* Rb$_2$NaIrO$_5$ (Fmm2): r²SCAN density 4.86 g/cm³, cohesive energy 3.93 eV/atom
* MnFeF$_5$ (C222$_1$): r²SCAN+U density 3.93 g/cm³, energy above competing phases 8 meV/atom
* Cs2LiCr3F10 (C2/m): r²SCAN+U density 4.11 g/cm³, energy above competing phases 43 meV/atom
* Li$_2$SrSiS$_4$ (I$\bar{4}$2m): PBE density 2.58 g/cm³, energy above competing phases -41 meV/atom, cohesive energy 4.09 eV/atom; vs lab value: density 2.661 g/cm³ (tetragonal, X-ray density)
* Li$_6$TeS$_2$ (Immm): PBE density 2.41 g/cm³, cohesive energy 3.24 eV/atom
* NaScF4 (P3): r²SCAN density 3.78 g/cm³, cohesive energy 5.25 eV/atom
* SrNi$_5$ (P6/mmm): r²SCAN density 7.46 g/cm³, energy above competing phases 41 meV/atom, cohesive energy 4.16 eV/atom, states at Fermi level 0.90 per eV per atom
* ZnFeO$_3$ (R3): r²SCAN+U density 5.63 g/cm³, energy above competing phases 107 meV/atom